{"compound": "Ag2In2SeS3", "space_group": "C2", "method": "SevenNet-0+D3(BJ) (machine-learned potential)", "volume [Å³/atom]": 25}
{"compound": "AuSiAs", "space_group": "R3m", "method": "r²SCAN", "electron effective mass [m_e]": 0.18}
{"compound": "Hf2PtS4Se2", "space_group": "P3m1", "method": "r2SCAN+D3(BJ)", "calculated minimum direct energy gap [eV]": 1.470}
{"compound": "Y2ScAl6", "space_group": "P6/mmm", "system": "fixed Y2ScGa6 cell", "method": "TM", "remark": "doubtful: it relaxed to a cell whose proportions differ from the given one's by over 8%", "density of electronic states g(E) within roughly 0.2 eV on either side of the Fermi level [states/eV per atom]": 0.415}
{"compound": "BaPd", "space_group": "R-3m", "method": "r²SCAN", "volume [Å³/atom]": 39}
{"compound": "Al4NPAs2", "space_group": "P-42m", "method": "GFN1-xTB (tight binding)", "modulus of rigidity (Hill average) [GPa]": 29.07, "Young's modulus E in the Hill approximation [GPa]": 76.92, "C11 [GPa]": 103.1, "C12 [GPa]": 59.02, "C13 [GPa]": 56.80, "C33 [GPa]": 100.7}
{"compound": "Ta4Pt", "space_group": "Fmmm", "method": "GGA-PBEsol", "volume [Å³/atom]": 17}
{"compound": "TiV2SnS8", "space_group": "P2/m", "method": "HSE06+D3(BJ)", "density of electronic states g(E) within roughly 0.4 eV on either side of the Fermi level [states/eV per atom]": 0.189, "spin polarisation of the electronic states near the Fermi level [%]": 57.99, "largest local magnetic moment (spin contribution) [μB]": 1.397}
{"compound": "Pd2RhAl", "space_group": "P4/mmm", "method": "GGA-PBEsol", "volume [Å³/atom]": 14}
{"compound": "HfZrAg10", "space_group": "I4/mmm", "method": "SCAN+rVV10", "volume [Å³/atom]": 18}
{"compound": "Al4PAs2Sb", "space_group": "P-42m", "method": "GGA-PBEsol", "formation energy from the elements [eV/atom]": -0.3}
{"compound": "HfZrTa2V4Ge4", "space_group": "I4mm", "method": "r²SCAN", "volume [Å³/atom]": 16}
{"compound": "B3N2As", "space_group": "I-4m2", "system": "+1.5% axial strain in the [110] direction", "method": "DD-r2SCANH", "calculated minimum direct energy gap [eV]": 2.088}
{"compound": "InB3Sb2As2", "space_group": "R3m", "method": "HSEsol", "calculated band-gap energy [eV]": 0.0}
{"compound": "Y4Sc2WO12", "space_group": "P1", "method": "GGA-PBEsol", "volume [Å³/atom]": 13}
{"compound": "VPd2Au", "space_group": "P4/mmm", "method": "GGA-PBEsol", "softest optical mode frequency at q = 0 (negative if unstable) [1/cm]": 77.42, "e-ph resistivity at room temperature (I ∥ ab) [μΩ cm]": 11.27, "phonon contribution to the c-axis resistivity at room temperature [μΩ cm]": 20.54, "electron-phonon coupling parameter": 0.486, "average distance an electron travels between collisions at room temperature [nm]": 7.889}